First-principles data

At the HSE06 on r²SCAN geometries level, an H atom (neighbours Zn at 1.73 Å (which has 4 O); nearest O at 2.42 and 2.46 Å) with the most spin in its sphere at interstitial H (charge 0; as H on metal; nearest metals Zn at 1.7 Å, Zn at 2.7 Å, Zn at 2.8 Å, Ga at 2.9 Å and Zn at 3.0 Å) in amorphous InGaZnO₄ (remark: a learned potential made the glass; this form is never the stable one in HSE06) shows a ¹H isotropic hyperfine parameter a of 1107 MHz, a smallest-magnitude principal value of the ¹H hyperfine tensor of 1106 MHz, a middle eigenvalue of the ¹H hyperfine matrix (ordered by magnitude) of 1106 MHz and a largest-magnitude principal value of the ¹H hyperfine tensor of 1110 MHz. At the r2SCAN meta-GGA level, an H atom (neighbours In at 1.86 Å (which has 4 O), Zn at 1.87 Å (3 O), Ga at 2.19 Å (3 O); nearest O at 2.68 and 2.73 Å) at an O vacancy holding one H (charge 0; as H on metal; the missing O was bonded to 2 In and 1 Ga; nearest metals Zn at 1.7 Å, Ga at 1.9 Å, In at 2.4 Å, In at 2.5 Å and In at 3.8 Å) in amorphous oxide with a metal composition of In:Ga:Zn = 1:2:1 (remark: not checked against measurements; a learned potential made the glass; it may ionize in a larger cell; this form is never the stable one in HSE06) shows a ¹H isotropic hyperfine parameter a of 50.7 MHz, a smallest-magnitude principal value of the ¹H hyperfine tensor of 38.8 MHz, a middle eigenvalue of the ¹H hyperfine matrix (ordered by magnitude) of 39.7 MHz and a largest-magnitude principal value of the ¹H hyperfine tensor of 73.4 MHz. According to LAK on r²SCAN geometries, an H atom (nearest O at 0.991 and 1.82 Å; its O has Ga at 1.87 Å (which has 4 O), Ga at 1.96 Å (5 O)) at an O vacancy holding two H (charge +1; as one H on metal and a hydroxyl; the missing O was bonded to 3 Ga; nearest metals Ga at 2.0 Å, Ga at 2.2 Å, Ga at 2.6 Å, Ga at 2.7 Å and Ga at 2.9 Å) in amorphous Ga2O3 (remark: not checked against measurements; a learned potential made the glass; this form is never the stable one in HSE06) has a ¹H isotropic hyperfine parameter a of 23.4 MHz, a smallest-magnitude principal value of the ¹H hyperfine tensor of 20.4 MHz, a middle eigenvalue of the ¹H hyperfine matrix (ordered by magnitude) of 21.3 MHz and a largest-magnitude principal value of the ¹H hyperfine tensor of 28.4 MHz. According to r2SCAN meta-GGA, an H atom (neighbours Zn at 1.59 Å (which has 3 O), Zn at 1.70 Å (3 O); nearest O at 2.48 and 2.75 Å) at an O vacancy holding one H (charge 0; as H on metal; the missing O was bonded to 3 In and 1 Zn; nearest metals Zn at 1.9 Å, In at 2.5 Å, Zn at 2.6 Å, In at 2.6 Å and In at 2.8 Å) in amorphous oxide with a metal composition of In:Ga:Zn = 5:1:6 (remark: not checked against measurements; a learned potential made the glass; the structure isn't a minimum in HSE06; it may ionize in a larger cell; this form is never the stable one in HSE06) has a ¹H isotropic hyperfine parameter a of 12.5 MHz, a smallest-magnitude principal value of the ¹H hyperfine tensor of 11.7 MHz, a middle eigenvalue of the ¹H hyperfine matrix (ordered by magnitude) of 12.0 MHz and a largest-magnitude principal value of the ¹H hyperfine tensor of 13.7 MHz. At the LAK on r²SCAN geometries level, an H atom (neighbours Zn at 1.77 Å (which has 4 O), Zn at 1.81 Å (5 O), Zn at 1.94 Å (4 O); nearest O at 2.25 and 2.30 Å) with the most spin in its sphere at interstitial H (charge 0; as H on metal; nearest metals Zn at 1.8 Å, Zn at 1.8 Å, Zn at 1.9 Å, Zn at 2.8 Å and In at 3.2 Å) in non-crystalline In-Zn oxide of metal composition In:Zn = 1:2 (remark: a learned potential made the glass; this form is never the stable one in HSE06) shows a ¹H isotropic hyperfine parameter a of 729 MHz, a smallest-magnitude principal value of the ¹H hyperfine tensor of 728 MHz, a middle eigenvalue of the ¹H hyperfine matrix (ordered by magnitude) of 730 MHz and a largest-magnitude principal value of the ¹H hyperfine tensor of 731 MHz. According to r2SCAN meta-GGA, an H atom (neighbours In at 1.84 Å (which has 4 O), In at 1.91 Å (5 O); nearest O at 2.52 and 2.77 Å) at an O vacancy holding one H (charge 0; as H on metal; the missing O was bonded to 2 In, 1 Ga and 1 Zn; nearest metals In at 2.0 Å, In at 2.0 Å, In at 2.6 Å, In at 3.3 Å and Ga at 3.5 Å) in amorphous In-Ga-Zn oxide (In:Ga:Zn = 5:1:3) (remark: not checked against measurements; a learned potential made the glass; the structure isn't a minimum in HSE06; it may ionize in a larger cell; this form is never the stable one in HSE06) has a ¹H isotropic hyperfine parameter a of 31.3 MHz, a smallest-magnitude principal value of the ¹H hyperfine tensor of 29.9 MHz, a middle eigenvalue of the ¹H hyperfine matrix (ordered by magnitude) of 30.2 MHz and a largest-magnitude principal value of the ¹H hyperfine tensor of 33.7 MHz. At the r2SCAN meta-GGA level, an H atom (neighbours Ga at 2.02 Å (which has 4 O); nearest O at 1.88 and 2.27 Å) with the most spin in its sphere at interstitial H (charge 0; as H on metal; nearest metals Ga at 2.0 Å, Ga at 2.4 Å, Ga at 2.9 Å, Ga at 3.0 Å and Ga at 3.0 Å) in non-crystalline Ga-Zn oxide of metal composition Ga:Zn = 5:1 (remark: a learned potential made the glass; this form is never the stable one in HSE06) shows a ¹H isotropic hyperfine parameter a of 1144 MHz, a smallest-magnitude principal value of the ¹H hyperfine tensor of 1136 MHz, a middle eigenvalue of the ¹H hyperfine matrix (ordered by magnitude) of 1144 MHz and a largest-magnitude principal value of the ¹H hyperfine tensor of 1152 MHz. According to r2SCAN meta-GGA, an H atom (neighbours Zn at 1.69 Å (which has 3 O), Zn at 1.70 Å (4 O); nearest O at 2.44 and 2.62 Å) at interstitial H (charge 0; as H on metal; nearest metals Zn at 1.7 Å, Zn at 1.7 Å, Ga at 2.9 Å, Zn at 3.0 Å and Zn at 3.1 Å) in amorphous Ga-Zn oxide (Ga:Zn = 1:5) (remark: a learned potential made the glass; the structure isn't a minimum in HSE06; this form is never the stable one in HSE06) has a ¹H isotropic hyperfine parameter a of 367 MHz, a smallest-magnitude principal value of the ¹H hyperfine tensor of 365 MHz, a middle eigenvalue of the ¹H hyperfine matrix (ordered by magnitude) of 366 MHz and a largest-magnitude principal value of the ¹H hyperfine tensor of 369 MHz.